PBEsol run on In₃AlSbTe₃ (Immm) (remark: doubtful: the cell and its end members may not have kept one structure) finished: mixing energy relative to In₄SbTe₃ and Al₄SbTe₃ in the I4/mmm structure = 15.27 meV per atom